DFT-PBEsol gives CdGaAsS (space group R3m, no. 160) a hole effective mass (harmonic mean over directions) of 0.095 mₑ, a shear modulus (VRH average) of 29.27 GPa, a Hill Young's modulus EH of 76.47 GPa, a C11 of 109.1 GPa and a C12 of 43.34 GPa.
DFT-PBEsol predicts that BeCdZn2Se4 (space group R3m, no. 160) has a hole effective mass (harmonic mean over directions) of 0.315 mₑ, a shear modulus (VRH average) of 25.86 GPa, a Hill Young's modulus EH of 68.21 GPa, a C11 of 97.57 GPa and a C12 of 42.22 GPa.
DFT (LDA) predicts that ZnGa2Se2 (space group R-3m) (remark: doubtful: the gap is so narrow that the bands may be inverted) has a hole effective mass (harmonic mean over directions) of 0.095 mₑ.
DFT-PBEsol gives Li3Sr3P2Sb (space group P-62m, no. 189) a hole effective mass (harmonic mean over directions) of 0.260 mₑ, a shear modulus (VRH average) of 32.27 GPa, a Hill Young's modulus EH of 77.35 GPa, a C11 of 72.19 GPa and a C12 of 21.62 GPa.